Calculated properties

Compound, Symmetry, System, Method, Result
AlB2-type CrB2, -, "Ga_Cr, sublattice concentration 1/8", HSE12s, D(E) averaged from about 0.4 eV below to about 0.4 eV above EF 0.163 states/eV per atom; spin polarisation near the Fermi level 17.88 %; net spin magnetic moment per cell 16.76 μ_B; maximum local spin moment 2.616 μ_B
Ga3Ru2La, No. 191, -, HSE, D(E) averaged from about 0.4 eV below to about 0.4 eV above EF 0.573 states/eV per atom
La6SiP2S3, No. 12, "Va_S× (site 2 of 2), 36-atom supercell", LDA, D(E) averaged from about 0.4 eV below to about 0.4 eV above EF 0.396 states/eV per atom
ZnNi6Mn, No. 123, -, SOGGA, D(E) averaged from about 0.4 eV below to about 0.4 eV above EF 1.197 states/eV per atom; spin polarisation near the Fermi level -4.39 %; maximum local spin moment 2.959 μ_B
Pt3CrY2Si4, No. 115, "Pt_Si× (site 1 of 3), 30-atom supercell", r2SCAN+rVV10, D(E) averaged from about 0.4 eV below to about 0.4 eV above EF 0.390 states/eV per atom; spin polarisation near the Fermi level -1.41 %; net spin magnetic moment per cell 8.503 μ_B; maximum local spin moment 2.834 μ_B
NiIr3Si2, No. 115, "Ir_Si×, 24-atom supercell", HSE, D(E) averaged from about 0.4 eV below to about 0.4 eV above EF 0.430 states/eV per atom
MnCrV2, No. 225, -, LDA, D(E) averaged from about 0.4 eV below to about 0.4 eV above EF 0.658 states/eV per atom
CoRhSrSi2, No. 119, "Va_Co×, 25-atom supercell", GGA-PBEsol, D(E) averaged from about 0.4 eV below to about 0.4 eV above EF 0.452 states/eV per atom